Q: What does r2SCAN+rVV10 give for TaURbS6 (space group P312, trigonal)?
A: The per-atom electron population of the occupied S(3p) states is 4.4 and the mean energy of the filled sulfur 3p states measured from the valence band edge is -1.85 eV.

Task: estimate the r2SCAN meta-GGA result for PtMg3 (space group P63/mmc, hexagonal).
Answer: per-atom electron population of the occupied Pt(5d) states 9.5 and occupied Pt 5d band center relative to the Fermi level -3.42 eV

Q: What does r2SCAN meta-GGA give for IrCoTa2Ge2 (space group Pm, monoclinic)?
A: The per-atom electron population of the occupied Ta(5d) states is 3.9, the mean energy of the filled tantalum 5d states measured from the valence band edge is -2.39 eV, the per-atom electron population of the occupied Co(3d) states is 7.9, the mean energy of the filled cobalt 3d states measured from the valence band edge is -1.82 eV, the per-atom electron population of the occupied Ir(5d) states is 7.9 and the mean energy of the filled iridium 5d states measured from the valence band edge is -3.39 eV.

Task: estimate the r2SCAN+rVV10 result for C6HF3N4 (space group P212121, orthorhombic).
Answer: per-atom electron population of the occupied C(2p) states 2.2, mean energy of the filled carbon 2p states measured from the valence band edge -5.55 eV, per-atom electron population of the occupied H(1s) states 0.5, mean energy of the filled hydrogen 1s states measured from the valence band edge -8.73 eV, per-atom electron population of the occupied N(2p) states 3.5 and mean energy of the filled nitrogen 2p states measured from the valence band edge -3.65 eV

Q: What does r2SCAN+rVV10 give for U2O2IBr (space group P4mm, tetragonal)?
A: The per-atom electron population of the occupied I(5p) states is 5.2, the mean energy of the filled iodine 5p states measured from the valence band edge is -4.39 eV, the per-atom electron population of the occupied Br(4p) states is 5.3 and the mean energy of the filled bromine 4p states measured from the valence band edge is -5.07 eV.

Q: What does r2SCAN+rVV10 give for In4SeS5 (space group Pmmn, orthorhombic)?
A: The per-atom electron population of the occupied In(5s) states is 0.9, the mean energy of the filled indium 5s states measured from the valence band edge is -6.29 eV, the per-atom electron population of the occupied In(5p) states is 1.5, the per-atom electron population of the occupied Se(4p) states is 4.5, the mean energy of the filled selenium 4p states measured from the valence band edge is -2.37 eV and the per-atom electron population of the occupied S(3p) states is 4.7.

Q: What does r2SCAN meta-GGA give for Al5Ag3La2 (space group Ibam, orthorhombic)?
A: The per-atom electron population of the occupied La(5d) states is 2.3, the occupied La 5d band center relative to the Fermi level is -1.90 eV, the per-atom electron population of the occupied La(4f) states is 0.1, the occupied La 4f band center relative to the Fermi level is -1.57 eV, the per-atom electron population of the occupied Ag(4d) states is 9.7 and the occupied Ag 4d band center relative to the Fermi level is -5.55 eV.

Task: estimate the r2SCAN+U result for Mn2ZnCuBa2F14 (space group C2/c, monoclinic).
Answer: per-atom electron population of the occupied Ba(5p) states 6.0, mean energy of the filled barium 5p states measured from the valence band edge -10.40 eV, per-atom electron population of the occupied Cu(3d) states 9.1, mean energy of the filled copper 3d states measured from the valence band edge -3.31 eV, per-atom electron population of the occupied Zn(3d) states 10 and mean energy of the filled zinc 3d states measured from the valence band edge -4.67 eV

Q: What does r2SCAN meta-GGA give for LaPd3Si2 (space group C2/m)?
A: The per-atom electron population of the occupied Si(3p) states is 2.8 and the occupied Si 3p band center relative to the Fermi level is -3.40 eV.

Q: What does r2SCAN+rVV10 give for Sr(XeF2)3(PF6)2 (space group C2/m)?
A: The per-atom electron population of the occupied P(3p) states is 0.8, the mean energy of the filled phosphorus 3p states measured from the valence band edge is -5.61 eV, the per-atom electron population of the occupied Xe(5p) states is 4.6, the mean energy of the filled xenon 5p states measured from the valence band edge is -1.87 eV, the per-atom electron population of the occupied F(2p) states is 5.5 and the mean energy of the filled fluorine 2p states measured from the valence band edge is -2.51 eV.

Q: What does r2SCAN+U+rVV10 give for CsPb2MnBr8 (space group P-1)?
A: The per-atom electron population of the occupied Cs(5p) states is 6.0, the occupied Cs 5p band center relative to the Fermi level is -7.16 eV, the per-atom electron population of the occupied Pb(6s) states is 2.0, the occupied Pb 6s band center relative to the Fermi level is -6.84 eV, the per-atom electron population of the occupied Pb(6p) states is 1.4 and the per-atom electron population of the occupied Mn(3d) states is 5.2.

Task: estimate the r2SCAN meta-GGA result for Nb2P (space group Pmma, orthorhombic).
Answer: per-atom electron population of the occupied Nb(4d) states 4.3, occupied Nb 4d band center relative to the Fermi level -2.86 eV, per-atom electron population of the occupied P(3p) states 3.5 and occupied P 3p band center relative to the Fermi level -5.03 eV

Q: What does r2SCAN meta-GGA give for RhLaAs (space group P63/mmc, hexagonal)?
A: The per-atom electron population of the occupied As(4s) states is 1.5, the occupied As 4s band center relative to the Fermi level is -11.14 eV, the per-atom electron population of the occupied As(4p) states is 3.6 and the occupied As 4p band center relative to the Fermi level is -3.29 eV.

Task: estimate the r2SCAN meta-GGA result for ZnEuGe (space group P63/mmc, hexagonal).
Answer: per-atom electron population of the occupied Eu(5d) states 1.7, occupied Eu 5d band center relative to the Fermi level -2.96 eV, per-atom electron population of the occupied Eu(4f) states 6.8, occupied Eu 4f band center relative to the Fermi level -0.32 eV, per-atom electron population of the occupied Zn(3d) states 9.9 and occupied Zn 3d band center relative to the Fermi level -7.56 eV

Task: estimate the r2SCAN meta-GGA result for Au4MnZr (space group P4/mmm, tetragonal).
Answer: per-atom electron population of the occupied Zr(4d) states 3.1, occupied Zr 4d band center relative to the Fermi level -2.89 eV, per-atom electron population of the occupied Mn(3d) states 5.5, occupied Mn 3d band center relative to the Fermi level -3.36 eV, per-atom electron population of the occupied Au(5d) states 9.6 and occupied Au 5d band center relative to the Fermi level -5.00 eV

Task: estimate the r2SCAN meta-GGA result for TaAgO3 (space group R3c, rhombohedral).
Answer: per-atom electron population of the occupied Ag(4d) states 9.9, mean energy of the filled silver 4d states measured from the valence band edge -1.24 eV, per-atom electron population of the occupied Ta(5d) states 2.3, mean energy of the filled tantalum 5d states measured from the valence band edge -4.59 eV, per-atom electron population of the occupied O(2p) states 5.0 and mean energy of the filled oxygen 2p states measured from the valence band edge -3.14 eV

Task: estimate the r2SCAN meta-GGA result for Pa2OF8 (space group C2/m, monoclinic).
Answer: per-atom electron population of the occupied F(2p) states 5.4 and mean energy of the filled fluorine 2p states measured from the valence band edge -2.26 eV

Task: estimate the r2SCAN meta-GGA result for Ru5TaY2B2 (space group P4/mbm, tetragonal).
Answer: per-atom electron population of the occupied Y(4d) states 2.1, occupied Y 4d band center relative to the Fermi level -2.44 eV, per-atom electron population of the occupied Ta(5d) states 3.7, occupied Ta 5d band center relative to the Fermi level -2.60 eV, per-atom electron population of the occupied Ru(4d) states 7.3 and occupied Ru 4d band center relative to the Fermi level -2.27 eV

Task: estimate the r2SCAN+rVV10 result for LuRb2CsTe3 (space group C2/m, monoclinic).
Answer: per-atom electron population of the occupied Cs(5p) states 6.0, mean energy of the filled cesium 5p states measured from the valence band edge -7.92 eV, per-atom electron population of the occupied Rb(4p) states 6.0, mean energy of the filled rubidium 4p states measured from the valence band edge -10.91 eV, per-atom electron population of the occupied Lu(5d) states 1.9 and per-atom electron population of the occupied Lu(4f) states 14

Q: What does r2SCAN+rVV10 give for C10H6CrO5 (space group P-1, triclinic)?
A: The per-atom electron population of the occupied O(2p) states is 4.5 and the mean energy of the filled oxygen 2p states measured from the valence band edge is -5.54 eV.

Task: estimate the r2SCAN meta-GGA result for Mo6RuGa (space group Pm-3).
Answer: per-atom electron population of the occupied Mo(4d) states 5.2, occupied Mo 4d band center relative to the Fermi level -2.73 eV, per-atom electron population of the occupied Ru(4d) states 7.1, occupied Ru 4d band center relative to the Fermi level -3.03 eV, per-atom electron population of the occupied Ga(4s) states 1.0 and occupied Ga 4s band center relative to the Fermi level -7.75 eV

Task: estimate the r2SCAN+rVV10 result for K3Ac2NpS6 (space group C2/m).
Answer: per-atom electron population of the occupied Np(5f) states 4.2, mean energy of the filled neptunium 5f states measured from the valence band edge -0.24 eV, per-atom electron population of the occupied S(3p) states 4.8 and mean energy of the filled sulfur 3p states measured from the valence band edge -2.57 eV

Q: What does r2SCAN meta-GGA give for Nb4SiB (space group P4/mcc, tetragonal)?
A: The per-atom electron population of the occupied Nb(4d) states is 4.2, the occupied Nb 4d band center relative to the Fermi level is -2.30 eV, the per-atom electron population of the occupied Si(3p) states is 2.8, the occupied Si 3p band center relative to the Fermi level is -3.82 eV, the per-atom electron population of the occupied B(2p) states is 2.5 and the occupied B 2p band center relative to the Fermi level is -3.10 eV.

Q: What does r2SCAN meta-GGA give for InNi4Nb (space group Cmcm, orthorhombic)?
A: The per-atom electron population of the occupied In(5p) states is 2.3 and the occupied In 5p band center relative to the Fermi level is -3.56 eV.

Q: What does r2SCAN meta-GGA give for CePN3 (space group Cmcm, orthorhombic)?
A: The per-atom electron population of the occupied Ce(5d) states is 1.6, the mean energy of the filled cerium 5d states measured from the valence band edge is -2.83 eV, the per-atom electron population of the occupied Ce(4f) states is 0.9, the mean energy of the filled cerium 4f states measured from the valence band edge is -1.05 eV, the per-atom electron population of the occupied P(3p) states is 1.2 and the mean energy of the filled phosphorus 3p states measured from the valence band edge is -5.66 eV.

Task: estimate the r2SCAN meta-GGA result for TaAcSr2O6 (space group P21/c, monoclinic).
Answer: per-atom electron population of the occupied O(2p) states 5.0 and mean energy of the filled oxygen 2p states measured from the valence band edge -1.65 eV

Task: estimate the r2SCAN meta-GGA result for YHfPd2 (space group P4/mmm).
Answer: per-atom electron population of the occupied Y(4d) states 2.0, occupied Y 4d band center relative to the Fermi level -2.10 eV, per-atom electron population of the occupied Hf(5d) states 2.9, occupied Hf 5d band center relative to the Fermi level -2.91 eV, per-atom electron population of the occupied Pd(4d) states 9.2 and occupied Pd 4d band center relative to the Fermi level -3.75 eV

Q: What does r2SCAN meta-GGA give for SrGa2Sn2 (space group I4/mmm)?
A: The per-atom electron population of the occupied Sn(5p) states is 2.7 and the occupied Sn 5p band center relative to the Fermi level is -3.04 eV.

Task: estimate the r2SCAN+rVV10 result for FeAgSb6 (space group C2/m).
Answer: per-atom electron population of the occupied Sb(5p) states 3.3 and occupied Sb 5p band center relative to the Fermi level -3.29 eV

Task: estimate the r2SCAN meta-GGA result for MoAgTeO6 (space group P-31c, trigonal).
Answer: per-atom electron population of the occupied Te(5p) states 1.2, mean energy of the filled tellurium 5p states measured from the valence band edge -7.37 eV, per-atom electron population of the occupied O(2p) states 4.9 and mean energy of the filled oxygen 2p states measured from the valence band edge -4.60 eV

Q: What does r2SCAN+U+rVV10 give for CrCs3Cl7 (space group P21/c, monoclinic)?
A: The per-atom electron population of the occupied Cs(5p) states is 6.0, the occupied Cs 5p band center relative to the Fermi level is -6.09 eV, the per-atom electron population of the occupied Cr(3d) states is 4.5, the occupied Cr 3d band center relative to the Fermi level is -2.58 eV, the per-atom electron population of the occupied Cl(3p) states is 5.5 and the occupied Cl 3p band center relative to the Fermi level is -1.41 eV.

Q: What does r2SCAN meta-GGA give for ZnFe8Hf3 (space group R3m, rhombohedral)?
A: The per-atom electron population of the occupied Hf(5d) states is 3.3, the occupied Hf 5d band center relative to the Fermi level is -2.37 eV, the per-atom electron population of the occupied Fe(3d) states is 6.8, the occupied Fe 3d band center relative to the Fermi level is -2.37 eV, the per-atom electron population of the occupied Zn(3d) states is 9.9 and the occupied Zn 3d band center relative to the Fermi level is -7.16 eV.